Calculated properties

rhombohedral InGa<sub>4</sub>Al<sub>3</sub>Sb<sub>8</sub> (R3m), Cd atom occupying a Ga lattice site (CdGa) (site 4 of 4), sublattice concentration 1/16 by HSE06 hybrid DFT => computed E<sub>gap</sub> (HOMO-LUMO) 0.000 eV